Simulation summary

At the r²SCAN level, monoclinic Y2Al2C3 [C2/m] shows a formation energy of -0.41 eV/atom.
According to r²SCAN, Y14Ag2IrO14I19 [P-1] has a formation energy of -2.51 eV/atom.
At the r²SCAN level, monoclinic lanthanum orthotantalate [P21/c] shows a formation energy of -3.42 eV/atom.
At the r²SCAN level, Ti2V2Mo6ZnGe3C8 [Aem2] shows a formation energy of -0.34 eV/atom.
According to r²SCAN, rhombohedral SrZrO3 (strontium zirconium oxide) [R-3c] has a formation energy of -3.58 eV/atom. In the lab, SrZrO3 (Pnma) shows a formation enthalpy of -1767.3 kJ/mol (298 K).
At the r²SCAN level, orthorhombic Sc2WO6 [P212121] shows a formation energy of -3.20 eV/atom.
According to r²SCAN+D3, pyrite-type RhSe2 [Pa-3] has a formation energy of -0.48 eV/atom.
According to r²SCAN, tetragonal ScPaHf23Si7O64 [P-42m] has a formation energy of -3.60 eV/atom.
At the r²SCAN level, trigonal KZr2NiIr3PdAl2SbAs [P3m1] shows a formation energy of -0.85 eV/atom.
According to r²SCAN+rVV10, monoclinic Rb8FeSb7S16 [C2] has a formation energy of -0.85 eV/atom.
According to r²SCAN, trigonal Ti2TaC2As2 [P-3m1] has a formation energy of -0.69 eV/atom.
According to r²SCAN, L21 ScPd2In has a formation energy of -0.88 eV/atom.
At the r²SCAN+U level, tetragonal Ni15AlO16 [P4/mmm] shows a formation energy of -1.32 eV/atom.
At the r²SCAN level, trigonal Ga2Al4O9 [P3c1] shows a formation energy of -2.89 eV/atom.
According to r²SCAN, monoclinic Sc15InHfSi15O56 [C2] has a formation energy of -3.31 eV/atom.
At the r²SCAN level, RbSc4FeIrTe2 [P4/mmm] shows a formation energy of -0.93 eV/atom.